Simulation summary

- trigonal Re$_3$S$_4$Se$_2$ (P3m1, trigonal): rSCAN density of states within about 0.2 eV of the Fermi level 0.905 states/eV per atom
- tetragonal ordered FeIr$_2$Ga$_{0.5}$Al$_{0.5}$ (P4/mmm, tetragonal): DFT-PBEsol density of states within about 0.2 eV of the Fermi level 0.705 states/eV per atom, spin polarisation near the Fermi level -70.02 %, largest spin moment on one atom 3.107 μB, orbital moment of the most magnetic element 0.072 μB, shear modulus (Hill average) 95.55 GPa, Young's modulus (Hill average) 254.8 GPa
- tetragonal NiAu$_5$As (P4/mmm, tetragonal): HISS (remark: doubtful: it relaxed to a cell whose proportions differ from the given one's by over 8%) density of states within about 0.2 eV of the Fermi level 0.347 states/eV per atom, shear modulus (Hill average) 18.78 GPa, Young's modulus (Hill average) 53.54 GPa, elastic constant C11 147.6 GPa, elastic constant C12 93.48 GPa, elastic constant C13 115.6 GPa
- rhombohedral gold (R$\bar{3}$m, rhombohedral): OFR2 density of states within about 0.2 eV of the Fermi level 0.287 states/eV per atom, mean Fermi velocity 12.95 10⁵ m/s
- Au2Sn (Fm-3m): AM05 density of states within about 0.2 eV of the Fermi level 0.363 states/eV per atom, mean Fermi velocity 11.93 10⁵ m/s
- tetragonal Ga$_3$Co$_4$Ge (P4/mmm, tetragonal): DFT-PBEsol density of states within about 0.2 eV of the Fermi level 0.561 states/eV per atom, spin polarisation near the Fermi level 31.23 %, largest spin moment on one atom 0.552 μB, magnetocrystalline anisotropy (positive for an easy axis) -0.003 meV/atom, magnetocrystalline anisotropy per volume (positive for an easy axis) -0.035 MJ/m³, orbital moment of the most magnetic element 0.016 μB
- monoclinic Cr$_2$NbSe$_5$S (Cm, monoclinic): r²SCAN+rVV10 density of states within about 0.2 eV of the Fermi level 0.308 states/eV per atom, spin polarisation near the Fermi level 39.54 %, largest spin moment on one atom 2.885 μB
- hexagonal CuCo$_3$ (P$\bar{6}$m2, hexagonal), biaxial ε$_∥$ = +0.8%, (0001) plane: DFT (LDA) density of states within about 0.2 eV of the Fermi level 0.997 states/eV per atom, mean Fermi velocity 2.721 10⁵ m/s, spin polarisation near the Fermi level -60.78 %, largest spin moment on one atom 1.563 μB